Computed values

[LAK on r2SCAN geometries] amorphous 2:3:1 indium-gallium-zinc oxide, O atom (bonded to 1 In, 1 Ga and 1 Zn; 3.63 Å from the defect) at an O vacancy (charge +2; the missing O was bonded to 1 In and 2 Ga; nearest metals Ga at 1.9 Å, In at 2.0 Å, Ga at 2.2 Å, In at 2.9 Å and Ga at 3.6 Å) (remark: such values missed their lab check; a learned potential made the glass; includes a lasting rearrangement of the glass): oxygen-17 quadrupolar coupling C_Q = 4.57 MHz
[r2SCAN with semicore states] amorphous 4:1:1 indium-gallium-zinc oxide, O atom (bonded to 3 In and 1 Zn at 2.08 to 2.30 Å), quenched structure 5, no defects (remark: such values missed their lab check; a learned potential made the glass): oxygen-17 quadrupolar coupling C_Q = 1.55 MHz
[r2SCAN] amorphous InZnO_x (In/Zn = 1/3), O atom (bonded to 3 Zn; to 4 Zn without the defect; 3.81 Å from the defect) at an O vacancy holding one H (charge +1; as H on metal; the missing O was bonded to 1 In and 3 Zn; nearest metals Zn at 2.0 Å, Zn at 2.1 Å, In at 2.4 Å, Zn at 2.8 Å and Zn at 3.4 Å) (remark: such values missed their lab check; a learned potential made the glass): oxygen-17 quadrupolar coupling C_Q = 3.21 MHz, asymmetry parameter of the nuclear quadrupole interaction = 0.73
[LAK on r2SCAN geometries] amorphous 1:4:1 indium-gallium-zinc oxide, O atom (bonded to 3 Ga; 2.82 Å from the defect) at an O vacancy (charge +2; the missing O was bonded to 1 In and 3 Ga; nearest metals Ga at 2.1 Å, Ga at 2.2 Å, Ga at 2.3 Å, In at 2.5 Å and Ga at 3.1 Å) (remark: such values missed their lab check; a learned potential made the glass; includes a lasting rearrangement of the glass): oxygen-17 quadrupolar coupling C_Q = 5.69 MHz
[r2SCAN] amorphous InZnO_x (In/Zn = 2/1), O atom (bonded to 3 In and 1 Zn; 2.75 Å from the defect) at an O vacancy with one H 3.8 Å away (charge -1; as H on metal; the missing O was bonded to 3 In and 1 Zn; the metals nearest to the vacant site are Zn at 1.8 Å, In at 1.8 Å, In at 2.2 Å, Zn at 2.9 Å and In at 3.2 Å) (remark: such values missed their lab check; a learned potential made the glass; it may ionize in a larger cell; metals trap two of the electrons, and in HSE06 such forms are almost never as stable as charge +1): oxygen-17 quadrupolar coupling C_Q = -1.83 MHz, asymmetry parameter of the nuclear quadrupole interaction = 0.71
[r2SCAN with semicore states] amorphous InGaO_x (In/Ga = 1/5), O atom (bonded to 1 In and 3 Ga at 1.88 to 2.21 Å), quenched structure 6, no defects (remark: such values missed their lab check; a learned potential made the glass): oxygen-17 quadrupolar coupling C_Q = -2.36 MHz
[LAK on r2SCAN geometries] amorphous In-Ga-Zn oxide (In:Ga:Zn = 5:1:6), O atom (bonded to 2 In and 2 Zn at 1.98 to 2.52 Å), defect-free, quenched sample 7 (remark: such values missed their lab check; a learned potential made the glass): oxygen-17 quadrupolar coupling C_Q = 3.05 MHz
[LAK on r2SCAN geometries] amorphous In-Zn oxide (In:Zn = 1:2), O atom (bonded to 1 In and 3 Zn; 3.24 Å from the defect) at interstitial H (charge -1; as H on metal; nearest metals Zn at 1.8 Å, In at 1.9 Å, In at 2.3 Å, Zn at 2.8 Å and Zn at 3.2 Å) (remark: such values missed their lab check; a learned potential made the glass; usually not the lowest form at this charge; includes a lasting rearrangement of the glass): oxygen-17 quadrupolar coupling C_Q = -1.25 MHz
[LAK on r2SCAN geometries] amorphous InZnO_x (In/Zn = 5/1), O atom (bonded to 2 In and 1 Zn; to 3 In and 1 Zn without the defect; 3.14 Å from the defect) at interstitial H (charge -1; as a hydroxyl; nearest metals In at 2.4 Å, Zn at 2.5 Å, In at 2.7 Å, In at 2.9 Å and In at 2.9 Å) (remark: such values missed their lab check; a learned potential made the glass; it may ionize in a larger cell; metals trap two of the electrons, and in HSE06 such forms are almost never as stable as charge +1): oxygen-17 quadrupolar coupling C_Q = 3.22 MHz
[LAK on r2SCAN geometries] amorphous GaZnO_x (Ga/Zn = 1/1), O atom (bonded to 2 Ga and 1 Zn; 3.55 Å from the defect) at an O vacancy (charge 0; the missing O was bonded to 1 Ga and 3 Zn; nearest metals Zn at 1.5 Å, Zn at 1.6 Å, Zn at 1.9 Å, Ga at 1.9 Å and Zn at 3.7 Å) (remark: such values missed their lab check; a learned potential made the glass; the sign means little, as η is near 1): oxygen-17 quadrupolar coupling C_Q = -4.22 MHz
[r2SCAN] amorphous In-Ga oxide (In:Ga = 2:1), O atom (bonded to 3 In and 1 Ga; to 2 In and 1 Ga without the defect; 2.89 Å from the defect) at an O vacancy (charge 0; the missing O was bonded to 4 In; nearest metals In at 1.7 Å, In at 1.9 Å, In at 2.3 Å, In at 2.4 Å and Ga at 3.5 Å) (remark: such values missed their lab check; a learned potential made the glass; it may ionize in a larger cell): oxygen-17 quadrupolar coupling C_Q = 2.57 MHz, asymmetry parameter of the nuclear quadrupole interaction = 0.17
[r2SCAN with semicore states] amorphous InGaO_x (In/Ga = 3/1), O atom (bonded to 2 In and 1 Ga at 1.90 to 2.19 Å), quenched structure 6, no defects (remark: such values missed their lab check; a learned potential made the glass): oxygen-17 quadrupolar coupling C_Q = 4.89 MHz
[LAK on r2SCAN geometries] amorphous InGaO_x (In/Ga = 1/1), O atom (bonded to 1 In and 2 Ga; 3.15 Å from the defect) at an O vacancy (charge +2; the missing O was bonded to 2 In and 1 Ga; nearest metals In at 2.1 Å, In at 2.7 Å, Ga at 3.0 Å, Ga at 3.0 Å and Ga at 3.2 Å) (remark: such values missed their lab check; a learned potential made the glass; includes a lasting rearrangement of the glass): oxygen-17 quadrupolar coupling C_Q = -4.58 MHz
[r2SCAN] amorphous 2:1:3 indium-gallium-zinc oxide, O atom (bonded to 1 In and 2 Ga; 3.00 Å from the defect) at an O vacancy holding two H (charge 0; as two H on metals; the missing O was bonded to 1 Ga and 3 Zn; nearest metals Zn at 1.9 Å, Zn at 2.0 Å, Zn at 2.5 Å, Ga at 3.2 Å and Zn at 3.3 Å) (remark: such values missed their lab check; a learned potential made the glass): oxygen-17 quadrupolar coupling C_Q = 5.27 MHz, asymmetry parameter of the nuclear quadrupole interaction = 0.39
[HSE06 on r2SCAN geometries] amorphous In-Ga-Zn oxide (In:Ga:Zn = 1:3:6), O atom (bonded to 2 Ga and 1 Zn; 3.86 Å from the defect) at an O vacancy (charge +2; the missing O was bonded to 4 Zn; nearest metals Zn at 2.4 Å, Zn at 2.8 Å, Zn at 3.0 Å, Zn at 3.1 Å and Ga at 3.6 Å) (remark: such values missed their lab check; a learned potential made the glass; includes a lasting rearrangement of the glass): oxygen-17 quadrupolar coupling C_Q = -5.43 MHz
[r2SCAN with semicore states] amorphous InGaO_x (In/Ga = 1/2), O atom (bonded to 1 In and 2 Ga at 1.84 to 2.13 Å), quenched structure 3, no defects (remark: such values missed their lab check; a learned potential made the glass): oxygen-17 quadrupolar coupling C_Q = 5.55 MHz